Formula; Space group; Case; Functional; Electronic permittivity, as AMSET was given it
ZnSb₂; P4₁2₁2; temperature: 600, bands: hse06, carriers: electrons, doping: 19; perturbation theory (r2SCAN); 12.9
WTe₂; P6₃/mmc; temperature: 600, bands: hse06, carriers: holes, doping: 19; perturbation theory (r2SCAN); 14.4
PdAsSe; Pbcn; temperature: 600, bands: hse06, carriers: electrons, doping: 19; perturbation theory (r2SCAN); 15.8
SnGe₂Si; I4̄2d; -; perturbation theory (r2SCAN); 16.2